Sn3PtS8 (space group P2/m), two-dimensional (2D) nanosheet, 1-layer slab by rev-vdW-DF2 -> heat of formation -0.4 eV/atom
Co5Pd (space group P-3m1), (11-20) surface, 7.6 Å film by hybrid DFT (HSE06) (remark: doubtful: the cells may be in different spin or electronic states, so their differences needn't come from the stated change) -> net spin moment 1.7 μB per atom